crystal, space group, theory, spectral width of the hyperbolic regime [eV], mean interband ε″ (800–2500 nm)
monoclinic Ba2AgGa2, C2/m, r²SCAN, 0.00, 31